When electrons in GeBr2F10 (P2_1/c) is calculated with r2SCAN + spin-orbit coupling, the Seebeck coefficient at 300 K (doping 1e+18 per cm³) is -602 μV/K, the Seebeck coefficient at 300 K (doping 1e+19 per cm³) is -404 μV/K, the Seebeck coefficient at 300 K (doping 1e+20 per cm³) is -212 μV/K and the Seebeck coefficient at 300 K (doping 1e+21 per cm³) is -66 μV/K.
When holes in Be2MgSe3 (Cc) is calculated with HSE06 + spin-orbit coupling, the Seebeck coefficient at 300 K (doping 1e+18 per cm³) is 494 μV/K, the Seebeck coefficient at 300 K (doping 1e+19 per cm³) is 303 μV/K, the Seebeck coefficient at 300 K (doping 1e+20 per cm³) is 147 μV/K and the Seebeck coefficient at 300 K (doping 1e+21 per cm³) is 50 μV/K.
When electrons in NiZrGe (Pnma) is calculated with HSE06 + spin-orbit coupling, the Seebeck coefficient at 300 K (doping 1e+18 per cm³) is -17 μV/K, the Seebeck coefficient at 300 K (doping 1e+19 per cm³) is -17 μV/K, the Seebeck coefficient at 300 K (doping 1e+20 per cm³) is -15 μV/K and the Seebeck coefficient at 300 K (doping 1e+21 per cm³) is -48 μV/K.
We ran r2SCAN + spin-orbit coupling on holes in AsTeSe3 (P2_1/m) (remark: The undoped crystal's own electrons and holes change the coefficient by 10 μV/K or more up to 10²¹ per cm³ at 300 K, up to 10²¹ at 600 K and up to 10²¹ at 900 K, and the second set's often at heavier doping and lower temperature too. Those values, of which some even have their sign reversed, hang on the overlap, and on giving electrons and holes the same relaxation time. r2SCAN can close a real gap. HSE06 gives these bands no gap) and found that its Seebeck coefficient at 300 K (doping 1e+18 per cm³) is 1 μV/K, its Seebeck coefficient at 300 K (doping 1e+19 per cm³) is 1 μV/K, its Seebeck coefficient at 300 K (doping 1e+20 per cm³) is 1 μV/K and its Seebeck coefficient at 300 K (doping 1e+21 per cm³) is 0 μV/K.
We ran HSE06 + spin-orbit coupling on holes in TeSe3O9 (Cc) (remark: The holes are so heavy that they may hop rather than move in bands, which the calculation assumes) and found that its Seebeck coefficient at 300 K (doping 1e+18 per cm³) is 759 μV/K, its Seebeck coefficient at 300 K (doping 1e+19 per cm³) is 561 μV/K, its Seebeck coefficient at 300 K (doping 1e+20 per cm³) is 362 μV/K and its Seebeck coefficient at 300 K (doping 1e+21 per cm³) is 159 μV/K.
When holes in Zn4B6O12Te (I-43m) is calculated with HSE06 + spin-orbit coupling (remark: The holes are so heavy that they may hop rather than move in bands, which the calculation assumes), the Seebeck coefficient at 300 K (doping 1e+18 per cm³) is 779 μV/K, the Seebeck coefficient at 300 K (doping 1e+19 per cm³) is 581 μV/K, the Seebeck coefficient at 300 K (doping 1e+20 per cm³) is 383 μV/K and the Seebeck coefficient at 300 K (doping 1e+21 per cm³) is 187 μV/K.
When holes in Y4C7 (P2_1/c) is calculated with HSE06 + spin-orbit coupling, the Seebeck coefficient at 300 K (doping 1e+18 per cm³) is 462 μV/K, the Seebeck coefficient at 300 K (doping 1e+19 per cm³) is 273 μV/K, the Seebeck coefficient at 300 K (doping 1e+20 per cm³) is 132 μV/K and the Seebeck coefficient at 300 K (doping 1e+21 per cm³) is 39 μV/K.
When holes in Ge8Se7S (P-1) is calculated with HSE06 + spin-orbit coupling, the Seebeck coefficient at 300 K (doping 1e+18 per cm³) is 528 μV/K, the Seebeck coefficient at 300 K (doping 1e+19 per cm³) is 332 μV/K, the Seebeck coefficient at 300 K (doping 1e+20 per cm³) is 158 μV/K and the Seebeck coefficient at 300 K (doping 1e+21 per cm³) is 39 μV/K.
We ran HSE06 + spin-orbit coupling on electrons in CdLiBO3 (P-1) and found that its Seebeck coefficient at 300 K (doping 1e+18 per cm³) is -400 μV/K, its Seebeck coefficient at 300 K (doping 1e+19 per cm³) is -209 μV/K and its Seebeck coefficient at 300 K (doping 1e+20 per cm³) is -67 μV/K.
When electrons in Bi2Si2O7 (C2/m) is calculated with HSE06 + spin-orbit coupling, the Seebeck coefficient at 300 K (doping 1e+18 per cm³) is -468 μV/K, the Seebeck coefficient at 300 K (doping 1e+19 per cm³) is -273 μV/K, the Seebeck coefficient at 300 K (doping 1e+20 per cm³) is -106 μV/K and the Seebeck coefficient at 300 K (doping 1e+21 per cm³) is -27 μV/K.
When electrons in RuSi4P4 (P1) is calculated with r2SCAN + spin-orbit coupling, the Seebeck coefficient at 300 K (doping 1e+18 per cm³) is -488 μV/K, the Seebeck coefficient at 300 K (doping 1e+19 per cm³) is -295 μV/K, the Seebeck coefficient at 300 K (doping 1e+20 per cm³) is -134 μV/K and the Seebeck coefficient at 300 K (doping 1e+21 per cm³) is -57 μV/K.
We ran r2SCAN + spin-orbit coupling on electrons in stibnite Sb2S3 (Pnma) and found that its Seebeck coefficient at 300 K (doping 1e+18 per cm³) is -535 μV/K, its Seebeck coefficient at 300 K (doping 1e+19 per cm³) is -338 μV/K, its Seebeck coefficient at 300 K (doping 1e+20 per cm³) is -152 μV/K and its Seebeck coefficient at 300 K (doping 1e+21 per cm³) is -22 μV/K.
We ran r2SCAN + spin-orbit coupling on electrons in PtMgLa2O6 (R-3) and found that its Seebeck coefficient at 300 K (doping 1e+18 per cm³) is -664 μV/K, its Seebeck coefficient at 300 K (doping 1e+19 per cm³) is -466 μV/K, its Seebeck coefficient at 300 K (doping 1e+20 per cm³) is -271 μV/K and its Seebeck coefficient at 300 K (doping 1e+21 per cm³) is -104 μV/K.
When electrons in RuMg2LiH7 (P6_3/mmc) is calculated with r2SCAN + spin-orbit coupling, the Seebeck coefficient at 300 K (doping 1e+18 per cm³) is -565 μV/K, the Seebeck coefficient at 300 K (doping 1e+19 per cm³) is -367 μV/K, the Seebeck coefficient at 300 K (doping 1e+20 per cm³) is -179 μV/K and the Seebeck coefficient at 300 K (doping 1e+21 per cm³) is -52 μV/K.
When holes in NaKSO4 (P-3m1) is calculated with HSE06 + spin-orbit coupling (remark: The holes are so heavy that they may hop rather than move in bands, which the calculation assumes), the Seebeck coefficient at 300 K (doping 1e+18 per cm³) is 810 μV/K, the Seebeck coefficient at 300 K (doping 1e+19 per cm³) is 612 μV/K, the Seebeck coefficient at 300 K (doping 1e+20 per cm³) is 414 μV/K and the Seebeck coefficient at 300 K (doping 1e+21 per cm³) is 215 μV/K.
We ran r2SCAN + spin-orbit coupling on electrons in Ga2AgAsSe2 (I-4m2) (remark: The undoped crystal's own electrons and holes change the coefficient by 10 μV/K or more up to 10¹⁸ per cm³ at 600 K and up to 10¹⁸ at 900 K, and the second set's often at heavier doping and lower temperature too. Those values hang on the gap, and on giving electrons and holes the same relaxation time. r2SCAN usually makes a gap too narrow. HSE06 gives these bands a gap of 0.84 eV) and found that its Seebeck coefficient at 300 K (doping 1e+18 per cm³) is -172 μV/K and its Seebeck coefficient at 300 K (doping 1e+19 per cm³) is -58 μV/K.